First-principles data

r2SCAN run on MgCo5Ga4 (P4/mmm), (110) surface, 8.1 Å film (remark: doubtful) finished: surface formation energy = 1.45 J m-2
HISS run on Cd₂KCsSb₂ (P-3m1) finished: theoretical direct band gap = 0.992 eV, reciprocal of the direction-averaged inverse hole effective mass = 0.120 mₑ
PBEsol run on Cu₄Co(10-11) surface (R-3m), t_film = 8.6 Å finished: density of states within about 0.2 eV of the Fermi energy = 0.614 states/eV per atom, DOS spin polarization near EF = -45.76 %, maximum site-projected spin moment = 1.636 μ_B
PET-MAD-S 1.6 (machine-learned potential) run on barium magnesium fluoride(010) surface (Cmc2₁), t_film = 21.9 Å finished: surface formation energy = 0.40 J m-2
PBEsol run on Ga₄Au₂AgCuO₈ (C2/m) finished: atomic volume = 11.7 Å³ per atom
r2SCAN run on ZnCdO₂ (Cm), Cu at the Cd position (site 2 of 2), with 12.5% copper finished: a = 11.15 Å, b-axis length = 3.326 Å, cell length c = 5.959 Å, avg. dopant–NN distance (4 neighbors) = 1.990 Å, relative change in volume per atom = -2.300 %
PBEsol run on InZn₁₁Ru₂ (C2), pair in the far arrangement finished: density of states within about 0.4 eV of the Fermi energy = 0.377 states/eV per atom, defect–defect interaction energy (negative if attractive) = -0.025 eV
r2SCAN run on Ca₄Sb₂S (I-42d), neutral Ca interstitial, calculated in a cell of 28 atoms (remark: doubtful: the moment doesn't fit the electron count, so bands are partly filled on this k-mesh) finished: theoretical maximum bandgap in the neighbourhood of the Fermi energy = 1.113 eV, theoretical E_gap (HOMO-LUMO) = 0.000 eV
HSE06 run on SnPdY (P-62m), Zr at the Y position, with 16.7% zirconium finished: density of states within about 0.4 eV of the Fermi energy = 0.273 states/eV per atom
r2SCAN run on Pd₂PtFe₃(110) surface (Pmmm), t_film = 4.3 Å (remark: doubtful) finished: DOS spin polarization near EF = -52.03 %
r2SCAN run on neptunium tetrachloride(110) surface (I4₁/amd), t_film = 14.5 Å finished: surface formation energy = 0.03 J m-2
LDA (VWN) run on AlWGe (I4mm) finished: theoretical band gap = 0.00 eV
PBEsol run on AuIrY₂C (P4/mmm) finished: second-order elastic constant C33 = 478.0 GPa, second-order elastic constant C44 = 40.64 GPa, VRH Poisson's ratio = 0.291
PBEsol run on PdPt₄Ru (P4/mmm), neutral missing Pd atom, calculated in a cell of 54 atoms finished: density of states within about 0.4 eV of the Fermi energy = 1.282 states/eV per atom
LDA run on Tl₃Cs₂Cl₅(100) surface (C2/m), t_film = 13.3 Å finished: theoretical direct band gap = 3.052 eV
HSE12s run on CoRu₄Ta₂Ti₃ (P4mm) finished: density of states within about 0.4 eV of the Fermi energy = 0.586 states/eV per atom